Relaxed structures from a DFT study of a 6-layer stack of MoS2 in AbA CaC AbA BcB CaC AbA stacking; sites lettered from the bottom, anions in capitals

They can include metastable forms, forms that only their symmetry keeps from distorting, and reference structures, such as a clean host or a free molecule. Many lattices were held, and may come from another functional.

A free-standing sheet (6 Mo and 12 S atoms), relaxed in r2SCAN+rVV10:
18
Lattice="2.7463 -1.5856 0 2.7463 1.5856 0 0 0 49" pbc="T T F"
S 0 0 7.404
Mo 1.831 0 8.963
S 0 0 10.521
S 3.662 0 13.626
Mo 0 0 15.184
S 3.662 0 16.743
S 0 0 19.837
Mo 1.831 0 21.395
S 0 0 22.954
S 1.831 0 26.046
Mo 3.662 0 27.604
S 1.831 0 29.163
S 3.662 0 32.258
Mo 0 0 33.816
S 3.662 0 35.375
S 0 0 38.479
Mo 1.831 0 40.037
S 0 0 41.596

A free-standing sheet (6 Mo and 12 S atoms), relaxed in rev-vdW-DF2:
18
Lattice="2.7394 -1.5816 0 2.7394 1.5816 0 0 0 49" pbc="T T F"
S 0 0 7.529
Mo 1.826 0 9.101
S 0 0 10.672
S 3.653 0 13.69
Mo 0 0 15.262
S 3.653 0 16.834
S 0 0 19.849
Mo 1.826 0 21.421
S 0 0 22.993
S 1.826 0 26.008
Mo 3.653 0 27.579
S 1.826 0 29.152
S 3.653 0 32.167
Mo 0 0 33.738
S 3.653 0 35.311
S 0 0 38.327
Mo 1.826 0 39.898
S 0 0 41.47

A free-standing sheet (6 Mo and 12 S atoms), relaxed in optB86b-vdW:
18
Lattice="2.7376 -1.5805 0 2.7376 1.5805 0 0 0 49" pbc="T T F"
S 0 0 7.475
Mo 1.825 0 9.047
S 0 0 10.619
S 3.65 0 13.657
Mo 0 0 15.23
S 3.65 0 16.802
S 0 0 19.838
Mo 1.825 0 21.41
S 0 0 22.983
S 1.825 0 26.018
Mo 3.65 0 27.59
S 1.825 0 29.163
S 3.65 0 32.198
Mo 0 0 33.77
S 3.65 0 35.343
S 0 0 38.38
Mo 1.825 0 39.952
S 0 0 41.524

A free-standing sheet (6 Mo and 12 S atoms), relaxed in LDA:
18
Lattice="2.7023 -1.5602 0 2.7023 1.5602 0 0 0 49" pbc="T T F"
S 0 0 7.918
Mo 1.802 0 9.475
S 0 0 11.033
S 3.603 0 13.925
Mo 0 0 15.483
S 3.603 0 17.041
S 0 0 19.938
Mo 1.802 0 21.495
S 0 0 23.054
S 1.802 0 25.949
Mo 3.603 0 27.506
S 1.802 0 29.065
S 3.603 0 31.959
Mo 0 0 33.516
S 3.603 0 35.076
S 0 0 37.965
Mo 1.802 0 39.523
S 0 0 41.08
